DFT results

Cmce LaOS(110) with a Fm-3m SrS(100) overlayer, coincidence cell 2 / r2SCAN+rVV10 / work per unit area to separate the interface into two free surfaces 0.573 J/m2 / shortest distance across the interface 2.48 Å / interface dipole 0.416 eV
F-43m BeS(110) with a F-43m BAs(110) overlayer / r2SCAN+rVV10 / work per unit area to separate the interface into two free surfaces 2.10 J/m2 / shortest distance across the interface 1.98 Å / interface dipole 0.954 eV
Fm-3m Au(100) with an I4/m Nb4N5(100) overlayer / r2SCAN+rVV10 / work per unit area to separate the interface into two free surfaces 1.86 J/m2 / shortest distance across the interface 2.40 Å / contact potential Vc -1.95 eV
Pm-3m LiTl(100) on I41/amd YVO4(110) / r2SCAN+rVV10 (remark: this method failed a lab check: work of separation) / work per unit area to separate the interface into two free surfaces 1.12 J/m2
Nb(110) in contact with Sr-terminated SrZrO3(101) / r2SCAN+rVV10 (remark: this method failed a lab check: a work of adhesion's change between two substrates) / reversible work per unit area to separate the interface into two free surfaces 1.27 J/m2 / metal–substrate work of adhesion Wa (not exceeding 2σ_metal) 1.27 J/m2 / θc 119 °
P-4m2 HgCdTe2(001) [zincblende (100)] with a Pbcn AlTaO4(010) overlayer / r2SCAN+rVV10 / work per unit area to separate the interface into two free surfaces 0.474 J/m2 / shortest distance across the interface 2.60 Å / interface dipole 0.714 eV
I-42d CuGaSe2(110) with a F-43m GaAs(110) overlayer / r2SCAN+rVV10 / work per unit area to separate the interface into two free surfaces 1.36 J/m2 / shortest distance across the interface 2.33 Å / interface dipole -0.120 eV
F-43m CdSe(110) with a Pnma YF3(010) overlayer / r2SCAN+rVV10 / work per unit area to separate the interface into two free surfaces 0.375 J/m2 / shortest distance across the interface 2.53 Å / interface dipole 0.0229 eV